Compound & System & Theory & Remark & Binding energy offset of the tantalum 4f7/2 photoemission peak from the substrate's own peak [eV] \\
\hline
distorted, bare (100) slab of cubic TaN & surface Ta atom (bonded to 5 N and H, and to C of the adsorbate; 0.7 Å below the adsorbate-free surface's top heavy atom; one of 2 alike) beside intact adsorbed InMe3, adsorbate coverage of 0.65 per nm² & PBEsol ΔSCF on r2SCAN+rVV10 geometries & its lab check passed, but had no case like this; the thin slab distorts; the surface is metastable, as it has a lower form; the slab is probably too thin, so it may be 0.4 eV off; at best metastable, as a reacted form is lower & -0.08 \\